First-principles data

1. clean (0001) surface of ruthenium in comparison with amorphous SiO2 bearing 4.1 OH per square nanometer, initial uptake of tris(dimethylamino)silane after the inhibitor aniline (100 Pa; a full layer wherever it stays), precursor at 10 Pa: transition-state theory on r2SCAN+rVV10 (no better than guessing on published processes) (remark: this method missed its lab check on sticking probabilities; first steps on ideal surfaces, not a film's selectivity; one patch of a glass that a learned potential made; the slab has a lower form; this approach missed its lab check on selectivity; uptake on Ru(0001) is rough) log10 of the uptake rate on Ru(0001) over that on SiO2 (150 °C) 1.6, log10 of the uptake rate on Ru(0001) over that on SiO2 (250 °C) 2.0, log10 of the uptake rate on Ru(0001) over that on SiO2 (350 °C) 1.7